Computed values

[PET-OMAD-S (machine-learned potential)] tungsten digermanide (WGe2) in I4/mmm, no. 139, substitutional gallium impurity at the germanium site, 1 in 18: substitution energy = -0.06 eV
[LDA] CrInO2Cl2 in Pmm2, no. 25, substitutional tin impurity at the chromium site, 1 in 4 (remark: doubtful: it includes the strain energy of another functional's geometry): substitution energy = 1.31 eV
[rSCAN] carborundum (SiC) in P3m1, no. 156, substitutional nitrogen impurity at the carbon site (site 4 of 5), 1 in 20 (remark: doubtful: it includes the strain energy of another functional's geometry): substitution energy = -0.04 eV
[r2SCAN+D3(BJ)] ordered Ga0.5Al0.5N in P3m1, no. 156, substitutional lead impurity at the aluminum site (site 2 of 2), 1 in 8 (remark: doubtful: it includes the strain energy of another functional's geometry): substitution energy = 6.73 eV
[PET-OMat-S+D3(BJ) (machine-learned potential)] AlInLi2Se4 in I-4, no. 82, substitutional mercury impurity at the aluminum site, 1 in 4: substitution energy = 2.72 eV
[PBE] rutile TiO2 in P42/mnm, Ge substituting for Ti, 1 in 8: substitution energy = 4.52 eV
[r2SCAN] arsenolamprite (arsenic), substitutional zinc, 1 in 24 (remark: doubtful: it includes the strain energy of another functional's geometry): substitution energy = 0.65 eV
[r2SCAN] CdAu2Ca in Fm-3m, no. 225, substitutional zinc impurity at the gold site, 1 in 16: substitution energy = 0.80 eV